First-principles data

At the r2SCAN+rVV10 on rescaled rev-vdW-DF2 geometries level, O incorporated interstitially just under the mixed Ni–Si termination of NiSi(010) (lattice axes b < a < c, O coverage 5.2 nm⁻² (3 atoms per cell), most weakly bound adatom in its most stable site up to 2.15 Å deep, other adatoms remaining on the surface) (remark: the same calculation in rev-vdW-DF2 missed its lab check on pure metals; a whole plane shifted sideways, so it may depend on the slab's size; metastable, as a structure with a displaced host atom lies lower) shows an energy referenced to oxygen adsorbed on the surface of 2.01 eV. According to RPBE on rescaled rev-vdW-DF2 geometries, subsurface O interstitial at the Si-terminated IrSi(011) surface (lattice axes b < a < c, O coverage 10.2 nm⁻² (8 atoms per cell), most weakly bound adatom in its most stable site up to 2.15 Å deep, other adatoms remaining on the surface) (remark: the same calculation in rev-vdW-DF2 missed its lab check on pure metals; the layer reconstructs the surface, and other reconstructions may be lower; a whole plane shifted sideways, so it may depend on the slab's size) has an energy referenced to oxygen adsorbed on the surface of 1.07 eV.